DFT results

ordered Sc$_{0.5}$Al$_{0.5}$N in P4/mmm, tetragonal; DFT (LDA); average volume per atom 9.7 Å³/atom
CoFeNiPb in F$\bar{4}$3m, cubic; DFT (PBE); ΔE$_f$ 0.33 eV/atom
BAlSb2 in R3m; DFT (PBEsol) (remark: without LO-TO splitting); highest optical phonon frequency at Γ 549 cm⁻¹
Ge$_2$K$_2$Se$_5$ in C2/c, monoclinic; DFT (LDA); CBM effective mass 0.36 m0